GaAl7N8 (Cm), Ta on Ga's site, an ordered alloy by r2SCAN => shortest Ta–N bond length, q = +2 1.95 angstrom, displacement of Ta from the lattice site in charge state +2 0.05 angstrom, shortest Ta–N bond length, q = +1 1.97 angstrom, displacement of Ta from the lattice site in charge state +1 0.17 angstrom, shortest Ta–N bond length, q = 0 2.04 angstrom, displacement of Ta from the lattice site in charge state 0 0.31 angstrom
Ru(chd)(CO)3 adsorbed on Ru(10-11), chd: 1,3-cyclohexadiene by optB88-vdW//rev-vdW-DF2 (remark: the same calculation in rev-vdW-DF2 missed its lab check on binding energies; some starts fell apart, so it may be short-lived) => harmonic Gibbs free energy of adsorption at 10 Pa and 200 °C -2.73 eV, harmonic Gibbs free energy of adsorption at 10 Pa and 300 °C -2.41 eV, harmonic Gibbs free energy of adsorption at 10 Pa and 400 °C -2.09 eV